Simulation summary

Calculations on the reaction O-[C5H15N2Si]* + Hf(NMe2)4 → O-Hf(NMe2)3* + [C5H15N2Si]NMe2 (Hf(NMe2)4 = tetrakis(dimethylamido)hafnium) at a full inhibitor layer of tris(dimethylamino)(methyl)silane (bound by SiMe(NMe2)3 + H* → SiC5H15N2* + C2H7N; 1.4 per nm²), less one molecule per cell, on amorphous SiO2 with 4.1 OH per 100 Å² of surface (A = 1.45 nm² per cell) with ωB97M-V//r2SCAN+rVV10 (remark: not checked against measurements; one patch of a glass that a learned potential made; the slab has a lower form) yield a transition-state energy relative to the separated reactants of 0.39 eV, an activation barrier relative to the adsorbed state of 1.64 eV, an energy change of reaction from isolated reactants to adsorbed products of -0.63 eV and a ΔE_rxn (separated reactants → separated products) of -0.18 eV.
Calculations on the reaction HfCl4 → HfCl4* (between the inhibitors) at a full inhibitor layer of trimethoxy(propyl)silane (bound by Si(nPr)(OMe)3 → SiC5H13O2* + CH2O* + ½ H2; 2.0 per nm²) on bare Mo(110) (1.54 nm² cell) with rev-vdW-DF2//r2SCAN+rVV10 (remark: not checked against measurements; the inhibitors move aside, over an unknown barrier; the top may be a constrained point on the way into the layer) yield a transition-state energy relative to the separated reactants of 0.13 eV and an activation barrier relative to the adsorbed state of 0.56 eV.
Calculations on the reaction [C4H12NSi]* + Mo(cht)(CO)3 → [C4H12NSi]Mo(cht)(CO)2* + CO (Mo(cht)(CO)3 = tricarbonyl(cycloheptatriene)molybdenum) at a full inhibitor layer of bis(dimethylamino)dimethylsilane (bound by SiMe2(NMe2)2 + H* → SiC4H12N* + C2H7N; 1.8 per nm²), less one molecule per cell, on amorphous Al2O3 with 7.2 OH per 100 Å² of surface (A = 1.11 nm² per cell) with optB88-vdW//r2SCAN+rVV10 (remark: not checked against measurements; from a constrained structure, not a true saddle; one patch of a glass that a learned potential made; the constraint may raise the top; the slab has a lower form) yield a transition-state energy relative to the separated reactants of 0.58 eV and an activation barrier relative to the adsorbed state of 1.86 eV.
Calculations on the reaction HfCp(NMe2)3 → C11H22HfN3* + H* (by C-H scission; HfCp(NMe2)3 = (cyclopentadienyl)tris(dimethylamido)hafnium) at a full inhibitor layer of pivalic acid (bound by tBuCOOH → C5H9O2* + ½ H2; 3.4 per nm²) on bare Cu(111) (1.48 nm² cell) with r2SCAN+rVV10 (remark: not checked against measurements; an unconfirmed saddle; the inhibitors move aside, over an unknown barrier) yield a transition-state energy relative to the separated reactants of 0.90 eV, an activation barrier relative to the adsorbed state of 1.52 eV and a ΔETS = ETS(with inhibitor) − ETS(without inhibitor), best site on each surface of 1.54 eV.